First-principles data

Compound; Space group; Case; Theory; Remark; Result; observed
PdAuAl4; P4/mmm; (101) surface, 10.3 Å film; TM; -; average DOS within approximately ±0.2 eV of the Fermi level 0.393 states/eV per atom; -
ZrAgAl intermetallic; No. 194; (11-20) facet, slab thickness = 9.1 Å; r²SCAN+rVV10; -; E_vac − E_F 4.4 eV; -
Fe5Pt4Pd intermetallic; No. 10; substitutional Cr impurity at the Fe site (next to 4 Fe, 2 Pd and 6 Pt), substituted fraction x = 1/20; GGA-PBEsol; doubtful; "average DOS within approximately ±0.4 eV of the Fermi level 0.774 states/eV per atom; spin polarization ratio near the Fermi energy -37.93 %; cell spin magnetic moment 58.1 Bohr magnetons; largest local magnetic moment (spin contribution) 2.937 Bohr magnetons"; -
LuPb2 intermetallic; No. 139; (101) facet, slab thickness = 14.5 Å; r²SCAN; -; surface energy σ 0.6 J m⁻²; -
HgAl2Ga2Sb4Te; No. 6; -; r²SCAN; -; "direction-averaged hole mass m_h (harmonic mean) 0.123 m₀; ΔE_mix vs. R3m HgGa4Sb4Te and R3m HgAl4Sb4Te 2.539 meV/atom"; -
Pd3NiGa4; R3; Mn substituting for Ni, 1 in 4; r²SCAN; -; energy of substitution 0.1 eV; -
ordered SnS1.5Te0.5; No. 26; 2D sheet, number of layers: 2; r²SCAN; -; average DOS within approximately ±0.2 eV of the Fermi level 0.087 states/eV per atom; -
tetragonal PtS; -; -; HSE; -; "calculated width of the largest electronic gap close to E_F 1.659 eV; calculated occupied-unoccupied gap 1.659 eV"; optical gap 0.8 eV (298 K)